SrMgAgAl2 (Imm2), (010) surface, 9.0 Å film / r²SCAN+D3(BJ)-ATM (remark: doubtful) / near-Fermi-level density of states (DOS, window half-width ≈ 0.2 eV): 0.607 states/eV per atom
CrAsSe (P2_13) / MACE-MPA-0 (machine-learned potential) / lowest q = 0 optical phonon frequency ν_opt (minus sign if imaginary): 80.65 cm⁻¹
Zn2Sn2P3Sb (C2), Li substituting for Zn, 12.5% Li / hybrid DFT (HSE06) / theoretical largest energy gap near the Fermi level: 0.994 eV / theoretical energy of the lowest unoccupied state relative to the highest occupied state: 0.000 eV
Y2PdGa7 (P4mm), neutral Ga vacancy (V_Ga) (site 5 of 5), 30-atom host supercell / DFT (PBEsol) / mean outward relaxation of the nearest neighbours around the defect: -0.201 Å / maximum atomic displacement in the host lattice: 0.677 Å